First-principles data

Compound; System; Functional; Remark; ⁷⁵As isotropic hyperfine coupling constant a_iso [MHz]; Axial component T of the As-75 hyperfine tensor (A∥ = a_iso + 2T) [MHz]
cubic AsGa; Sn replacing Ga next to H in an interstitial position (Sn_Ga–H_i), charge +1, spin 1/2, about C3v symmetry, nucleus: As with 1 H at 1.56 Å, 3 Ga at 2.48 Å and 1 Sn at 2.95 Å, 2.95 Å from the atom with the most spin; PBEsol on HSE06 geometries; "this charge is never the stable one; the isotropic part lacks core polarization; in a test radical the isotropic part was over 25% off the all-electron value"; 346; -6.18